[r²SCAN shifted to the HSE06 gap] monoclinic LiYb(CO3)2 [C2/c, #15]: refractive index at 589 nm (at 3° from c) = 1.64, refractive index at 589 nm (along b) = 1.81, refractive index at 589 nm (nearly perpendicular to the bc plane) = 1.89
[r²SCAN+rVV10 shifted to the HSE06 gap] rhombohedral cadmium(II) selenide (CdSe) [R3m, #160]: refractive index at 589 nm (across c) = 2.66, refractive index at 589 nm (along c) = 2.68 [expt.: CdSe (P63mc): refractive index = 2.48 (single crystal, at 2360 nm, along c, 293 K); CdSe (hexagonal, P63mc): refractive index = 2.4331 (single crystal, at 10000 nm, in the basal plane, 298 K)]
[r²SCAN+rVV10 shifted to the HSE06 gap] monoclinic CeBrCl3 [C2/m, #12]: refractive index at 589 nm (along b) = 2.89, refractive index at 589 nm (at 16° from c) = 3.10, refractive index at 589 nm (at 57° from a) = 3.50
[r²SCAN+U shifted to the HSE06 gap] trigonal CeCr(PO4)2 [P-3, #147]: refractive index at 589 nm (across c) = 1.76, refractive index at 589 nm (along c) = 1.78
[r²SCAN shifted to the HSE06 gap] CeThN3H [P3m1]: refractive index at 589 nm (across c) = 3.22, refractive index at 589 nm (along c) = 3.06
[r²SCAN+U shifted to the HSE06 gap] monoclinic NiSn3F9 [Cc, #9]: refractive index at 589 nm (at 3° from c) = 0.22, refractive index at 589 nm (nearly perpendicular to the bc plane) = 1.81, refractive index at 589 nm (along b) = 1.98
[r²SCAN+rVV10 shifted to the HSE06 gap] Sr2PbCl6 [P42/mnm]: refractive index at 589 nm (across c) = 1.75, refractive index at 589 nm (along c) = 1.80
[r²SCAN+rVV10 shifted to the HSE06 gap] triclinic C14H10BrF3O4 [P-1, #2]: refractive index at 589 nm (at 55° from a) = 1.56, refractive index at 589 nm (at 40° from a) = 1.78, refractive index at 589 nm (at 32° from b) = 2.08
[r²SCAN shifted to the HSE06 gap] orthorhombic K2PdO2 [Immm, #71]: refractive index at 589 nm (along a) = 2.19, refractive index at 589 nm (along b) = 2.02, refractive index at 589 nm (along c) = 1.87
[r²SCAN+rVV10 shifted to the HSE06 gap] monoclinic HgSn2Br6 [C2/m, #12]: refractive index at 589 nm (at 19° from a) = 2.41, refractive index at 589 nm (along b) = 2.47, refractive index at 589 nm (at 16° from c) = 2.51
[r²SCAN shifted to the HSE06 gap] tetragonal Cs2AuF6 [I4/mmm, #139]: refractive index at 589 nm (across c) = 1.70, refractive index at 589 nm (along c) = 1.68
[r²SCAN+rVV10 shifted to the HSE06 gap] monoclinic lanthanum sesquiselenide (La2Se3) [P2_1/m, #11]: refractive index at 589 nm (at 4° from c) = 2.93, refractive index at 589 nm (nearly perpendicular to the bc plane) = 2.95, refractive index at 589 nm (along b) = 2.98
[r²SCAN shifted to the HSE06 gap] orthorhombic TlAg2AsS4 [I222, #23]: refractive index at 589 nm (along a) = 2.84, refractive index at 589 nm (along b) = 2.84, refractive index at 589 nm (along c) = 2.69
[r²SCAN shifted to the HSE06 gap] tetragonal BiZnO2F [P4mm, #99]: refractive index at 589 nm (across c) = 2.09, refractive index at 589 nm (along c) = 1.96
[r²SCAN shifted to the HSE06 gap] AgMg2InS4 [I-42m]: refractive index at 589 nm (across c) = 2.30, refractive index at 589 nm (along c) = 2.27
[r²SCAN shifted to the HSE06 gap + spin-orbit coupling] Hf2RuPdBi2 [I-42d]: refractive index at 589 nm (across c) = 5.19, refractive index at 589 nm (along c) = 5.25
[r²SCAN+rVV10 shifted to the HSE06 gap] Ba2Cu2HfSe5 [C2/m]: refractive index at 589 nm (at 12° from a) = 2.84, refractive index at 589 nm (along b) = 3.07, refractive index at 589 nm (at 14° from c) = 3.34
[r²SCAN shifted to the HSE06 gap] Na5Pr4Si4O16F [I-4]: refractive index at 589 nm (across c) = 1.73, refractive index at 589 nm (along c) = 1.72
[r²SCAN shifted to the HSE06 gap] monoclinic YBS3 [P2_1/c, #14]: refractive index at 589 nm (along b) = 2.56, refractive index at 589 nm (nearly perpendicular to the bc plane) = 2.58, refractive index at 589 nm (at 8° from c) = 2.69
[r²SCAN shifted to the HSE06 gap] tetragonal BaPr2PtO5 [P4/mbm, #127]: refractive index at 589 nm (across c) = 2.28, refractive index at 589 nm (along c) = 2.31
[r²SCAN shifted to the HSE06 gap] monoclinic KEuW2O8 [C2/c, #15]: refractive index at 589 nm (at 27° from c) = 1.98, refractive index at 589 nm (at 22° from a) = 2.00, refractive index at 589 nm (at 16° from b) = 2.03
[r²SCAN shifted to the HSE06 gap + spin-orbit coupling] rhombohedral Li2PbCdBr6 [R3, #146]: refractive index at 589 nm (across c) = 2.17, refractive index at 589 nm (along c) = 2.13
[r²SCAN+rVV10 shifted to the HSE06 gap] Ca5Si2Te2 [Cmce]: refractive index at 589 nm (along a) = 3.73, refractive index at 589 nm (along b) = 3.72, refractive index at 589 nm (along c) = 3.96
[r²SCAN shifted to the HSE06 gap] rhombohedral scandium orthoaluminate (ScAlO3) [R-3, #148]: refractive index at 589 nm (across c) = 1.92, refractive index at 589 nm (along c) = 1.88